Calculated properties

| Formula | Case | Functional | Remark | Result |
|---|---|---|---|---|
| (0001) surface of β-Si₃N₄ bearing 6.0 NH₂ and 6.0 NH per square nanometer | band of the Si-N stretch of NH2 bonded to Si (3 modes per cell) at the reacting site before the step N-H* + Si(nPr)Cl3 → N-Si(nPr)Cl2* + HCl, slab model with a cell area of 1.5 nm² | r2SCAN+rVV10 | such values missed their lab check in r2SCAN+rVV10 | intensity-weighted harmonic frequency ΣI_iω_i/ΣI_i 832 1/cm; harmonic frequency with H replaced by D 789 1/cm |
| α-cristobalite SiO2(101) with 4.9 single silanols per nm² | gain peak (mostly the scissor of CH2 bonded to C and Mo) in the infrared difference spectrum (after less before, reacting groups only, field normal to the surface, 20 cm-1 line width) of the step O-MoCl4* + AlEt3 → O-MoEtCl3* + AlEt2Cl (earlier: MoCl5 binds at O-H and loses Cl as HCl), 1.6 nm² cell | r2SCAN+rVV10 | such values missed their lab check in r2SCAN+rVV10; the product may have lower forms | band position (harmonic approximation) 1430 1/cm |
| hexagonal GaN | Fᵢ-O(N), charge 0, Cs symmetry, local vibrational mode: the 5th highest of 5, shared by the defect's O and F, in a phonon gap | r2SCAN | its lab check passed, but had no case like this | harmonic wavenumber ν̃ 382 1/cm; harmonic wavenumber after ¹⁶O → ¹⁸O isotopic substitution of the defect's oxygen 375 1/cm |
| adsorbate-free Ir(111) | band of the skeletal bend at CH bonded to two C and Ir (mixed with the symmetric Ir-C stretch of CH bonded to two C and Ir; the 4th highest in wavenumber of 4 such; 2 modes per cell) at the reacting site after the step RuCp2 → Ru(C5H5)* + C5H5*, slab model with a cell area of 1.0 nm² | rev-vdW-DF2 | such values missed their lab check in r2SCAN+rVV10; the product may have lower forms | intensity-weighted harmonic frequency ΣI_iω_i/ΣI_i 413 1/cm |
| hydroxyl-terminated monoclinic HfO₂(1̄11) with 2.3 terminal and 2.3 bridged OH per nm² | band of the bend of OH bonded to Hf (one mode per cell) at the reacting site before the step O-H* + InMe3 → O-InMe2* + CH4, slab model with a cell area of 1.3 nm² | rev-vdW-DF2 | such values missed their lab check in r2SCAN+rVV10 | band position (harmonic approximation) 679 1/cm |
| bare amorphous InGaZnO₄ | band of the Ga-C stretch of CH3 bonded to Ga (one mode per cell) at the reacting site after the step AlMe2* → AlMe* + Me* (earlier: AlMe3 monomer dissociates at its bond to Me), slab model with a cell area of 1.2 nm² | PBEsol | such values missed their lab check in r2SCAN+rVV10; one small patch, and a learned potential made the glass; the product may have lower forms | band position (harmonic approximation) 589 1/cm |
| (110)-oriented silicon with hydrogen surface termination outside the reaction site | band of the bend of SiH bonded to Ge and two Si (mixed with the bend of SiH bonded to three Si; 2 modes per cell) at the reacting site after the step SiHCl3(g) → SiHCl2* + Cl* (at two bonded surface atoms (bare Ge and bare Ge)), slab model with a cell area of 1.3 nm² | rev-vdW-DF2 | the product may have lower forms | intensity-weighted harmonic frequency ΣI_iω_i/ΣI_i 606 1/cm |